Computed values

AlRhF6 (No. 14) by r²SCAN → volumetric mass density 4.57 g/cm^3, decomposition energy (negative if stable) 22 meV/atom, E_coh per atom 4.61 eV atom⁻¹
Ag3Sn5P6 (No. 217) by r²SCAN → volumetric mass density 5.62 g/cm^3, decomposition energy (negative if stable) 19 meV/atom, E_coh per atom 3.27 eV atom⁻¹
Ti13W2O32 (No. 5) by r²SCAN+rVV10 → volumetric mass density 4.58 g/cm^3, decomposition energy (negative if stable) 35 meV/atom, E_coh per atom 6.82 eV atom⁻¹
Ti2AgC (Cmcm) by r²SCAN → volumetric mass density 6.43 g/cm^3, E_coh per atom 5.50 eV atom⁻¹, total DOS at the Fermi energy 0.597 per eV per atom
La12BiCuMg5Pt5O36 (No. 2) by r²SCAN → volumetric mass density 7.86 g/cm^3, decomposition energy (negative if stable) 27 meV/atom, E_coh per atom 5.87 eV atom⁻¹
MnCH3PO3·H2O (No. 31) by r²SCAN+U+rVV10 → volumetric mass density 2.31 g/cm^3
CuTiS2 (R3m), no spin by r²SCAN → volumetric mass density 4.45 g/cm^3, E_coh per atom 4.73 eV atom⁻¹, total DOS at the Fermi energy 0.525 per eV per atom
NaYSn (P-62m) by r²SCAN → volumetric mass density 4.68 g/cm^3, decomposition energy (negative if stable) 105 meV/atom, E_coh per atom 3.32 eV atom⁻¹, total DOS at the Fermi energy 0.13 per eV per atom
lanthanum orthotellurate (La2TeO6) (No. 150) by r²SCAN → volumetric mass density 5.95 g/cm^3, decomposition energy (negative if stable) 29 meV/atom, E_coh per atom 5.73 eV atom⁻¹
Ta2NiRhBe2 (Cmcm) by r²SCAN → volumetric mass density 11.88 g/cm^3, decomposition energy (negative if stable) 105 meV/atom, E_coh per atom 5.96 eV atom⁻¹, total DOS at the Fermi energy 0.75 per eV per atom
Ti6C2N (No. 136) by r²SCAN → volumetric mass density 4.68 g/cm^3, decomposition energy (negative if stable) 6 meV/atom, E_coh per atom 6.32 eV atom⁻¹, total DOS at the Fermi energy 0.57 per eV per atom
HfZn16 (No. 63) by r²SCAN → volumetric mass density 8.08 g/cm^3, decomposition energy (negative if stable) 6 meV/atom, E_coh per atom 1.83 eV atom⁻¹, total DOS at the Fermi energy 0.22 per eV per atom
Y2ZnSbBr (No. 166) by r²SCAN → volumetric mass density 5.26 g/cm^3, decomposition energy (negative if stable) 25 meV/atom, total DOS at the Fermi energy 0.41 per eV per atom
CsAuSiS3 (No. 12) by r²SCAN+rVV10 → volumetric mass density 4.49 g/cm^3, E_coh per atom 4.03 eV atom⁻¹
Fe4CoAs2Se2 (No. 8) by r²SCAN → volumetric mass density 6.67 g/cm^3, E_coh per atom 3.94 eV atom⁻¹, total DOS at the Fermi energy 0.209 per eV per atom
Zn75In4Cr25N104 (P1), no spin by r²SCAN → volumetric mass density 5.66 g/cm^3, E_coh per atom 3.63 eV atom⁻¹
MgGaAlTe4 (I-4) by r²SCAN → volumetric mass density 4.58 g/cm^3, E_coh per atom 3.12 eV atom⁻¹
aluminum diboride (AlB2) (No. 191) by GGA-PBEsol → volumetric mass density 3.18 g/cm^3, decomposition energy (negative if stable) 2 meV/atom, total DOS at the Fermi energy 0.12 per eV per atom; vs experimental value: density = 3.19 g/cm³ (298 K)
Ni8Zn3Ga3Sn10 (No. 160) by r²SCAN → volumetric mass density 8.00 g/cm^3, decomposition energy (negative if stable) 41 meV/atom, E_coh per atom 3.62 eV atom⁻¹, total DOS at the Fermi energy 0.32 per eV per atom
ZnAlTaO5 (No. 9) by r²SCAN → volumetric mass density 7.12 g/cm^3, decomposition energy (negative if stable) 66 meV/atom, E_coh per atom 6.18 eV atom⁻¹
TaAu4Al (Cmmm) by r²SCAN → volumetric mass density 16.23 g/cm^3, E_coh per atom 4.34 eV atom⁻¹, total DOS at the Fermi energy 0.367 per eV per atom
TiIr7 (No. 225) by r²SCAN → volumetric mass density 20.31 g/cm^3, decomposition energy (negative if stable) -18 meV/atom, E_coh per atom 7.23 eV atom⁻¹, total DOS at the Fermi energy 0.57 per eV per atom
CaBiO2Cl (No. 11) by r²SCAN+rVV10 → volumetric mass density 5.42 g/cm^3, decomposition energy (negative if stable) -55 meV/atom, E_coh per atom 4.64 eV atom⁻¹
LaPt5 (No. 191) by r²SCAN → volumetric mass density 16.51 g/cm^3, decomposition energy (negative if stable) -109 meV/atom, E_coh per atom 6.22 eV atom⁻¹, total DOS at the Fermi energy 0.66 per eV per atom